First-principles data

hexagonal La<sub>2</sub>RhPtP<sub>2</sub> (space group P-6m2) by LDA -> computed E<sub>g</sub> 0.00 eV
triclinic Ti<sub>8</sub>Ta<sub>2</sub>C<sub>5</sub> (space group P-1), neutral missing Ta atom, 30-atom host supercell, chemical potentials taken from the elemental phases by PBEsol -> E<sub>f</sub> 4.28 eV